DFT results

Within DFT-HSE06, ZnCdMg2Te4 (Amm2) is found to have a theoretical band gap of 2.3 eV. LaY3Ag2 (P4/mmm) was studied in rSCAN, where its formation energy equals -0.2 eV per atom.